Within r²SCAN ΔSCF on r²SCAN+rVV10 geometries, a surface Zr atom (bonded to 6 O, and to N of the adsorbate; 1.3 Å below the adsorbate-free surface's top heavy atom) beside the adsorbed product of the step O-H* + O-Hf(NMe2)3* → (O)2Hf(NMe2)2* + HNMe2 (earlier: Hf(NMe2)4 binds at O-H and loses NMe2 as HNMe2) on hydroxylated m-ZrO2(-111) slab with 4.5 bridge-bonded OH per nm² of surface (surface concentration Γ = 0.75 nm⁻²) (remark: its lab check passed, but had no case like this; its calibration, in a metal, may not carry over; the product may have lower forms; less sure for a transition metal in a compound) is found to have a Zr 3d5/2 BE (vs. E_vac of the adsorbate-free surface, one-point calibration to experiment) of 185.98 eV.
A Zr atom (in Cl3Zr; bonded to 3 Cl, and to 2 O of the surface) of reacted ZrCl4 (split into Cl3Zr (on Al and O) and Cl (on Al)) on bare amorphous Al2O3 (coverage 0.90 per nm²) was studied in r²SCAN ΔSCF on r²SCAN+rVV10 geometries (remark: its lab check passed, but had no case like this; one small patch, and a learned potential made the glass; its calibration, in a metal, may not carry over; other products may be lower; less sure for a transition metal in a compound), where its Zr 3d5/2 BE (vs. E_vac of the adsorbate-free surface, one-point calibration to experiment) equals 188.69 eV.